DFT results

Formula; Space group; Functional; Formation enthalpy [eV per atom]
ScNiGa; #74; HSE; -0.64
Sr2MnZnO2Se2; P3m1; GGA-PBEsol; -1.74